monoclinic hafnia, Ba-Mg pair (BaHf–MgHf) by HSE06 (remark: the host may rearrange around Ba_Hf–Mg_Hf(0); the host may rearrange around Ba_Hf(+1); a lower state of Ba_Hf(+1) may be missing; the host may rearrange around Mg_Hf(+2)) => Eb for Fermi level at the host's own trapped hole's level (energy released on pairing) 0.50 eV